1. α-quartz GeO₂ (space group P3₁21), Al_Ge, charge +1, spin 1, about C2 symmetry, nucleus: Ge with 4 O at 1.72 to 1.75 Å, 3.76 Å from the atom with the most spin, mean of 2 alike: PBEsol on HSE06 geometries (remark: the isotropic part lacks core polarization) a_iso(⁷³Ge) 2.25 MHz, ⁷³Ge anisotropic hf coupling A_aniso (A∥ = A_iso + 2A_aniso) -0.09 MHz
2. Ge-I, Mnᵢ, at the measured lattice, charge +1, spin 2, about C3v symmetry, nucleus: Ge with 4 Ge at 2.43 to 2.44 Å, 5.02 Å from the atom with the most spin, mean of 3 alike: HSE06 hybrid DFT (remark: the isotropic part lacks core polarization) a_iso(⁷³Ge) -1.71 MHz, ⁷³Ge anisotropic hf coupling A_aniso (A∥ = A_iso + 2A_aniso) -0.22 MHz
3. zinc-blende SiGe, V_Si–Sn_Ge, an ordered alloy, charge -1, spin 1/2, about Cs symmetry, nucleus: Ge with 3 Si at 2.39 to 2.45 Å and 1 Sn at 3.02 Å, with the most spin, mean of 2 alike: DD-PBE0 on HSE06 geometries (remark: sensitive to the k-mesh; the isotropic part lacks core polarization) a_iso(⁷³Ge) -70.8 MHz, ⁷³Ge anisotropic hf coupling A_aniso (A∥ = A_iso + 2A_aniso) -7.52 MHz